{"compound": "the gas-phase reaction BHBr2 → BHBr + Br", "method": "a collision-limit estimate on ωB97M(2)//PBE0-D3(BJ) with Lindemann falloff", "remark": "not checked against measurements", "log k upper limit (base 10, k in s⁻¹) at 300 °C and 100 Pa N2": -26.6}
{"compound": "gas-phase reaction TiCpCl3 → TiCpCl2 + Cl", "method": "a collision-limit estimate on ωB97M(2)//PBE0-D3(BJ) with Lindemann falloff", "remark": "not checked against measurements", "log k upper limit (base 10, k in s⁻¹) at 300 °C and 100 Pa N2": -15.9}
{"compound": "the gas-phase reaction CH3CH(CH3)CH3 → CH3CHCH3 + CH3", "method": "a collision-limit estimate on CCSD(T)//PBE0-D3(BJ) with Lindemann falloff", "remark": "not checked against measurements", "log k upper limit (base 10, k in s⁻¹) at 300 °C and 100 Pa N2": -13.5}
{"compound": "gas-phase reaction MoH2Cp2 → MoCp2 + H2", "method": "transition-state theory on r2SCAN-D4//ωB97M-V with Lindemann falloff", "remark": "the same calculation in ωB97M-V missed its lab check on main-group rates; a bond opens before this saddle, over an unknown barrier; the products need a change of spin", "log k upper limit (base 10, k in s⁻¹) at 300 °C and 100 Pa N2": 0.7}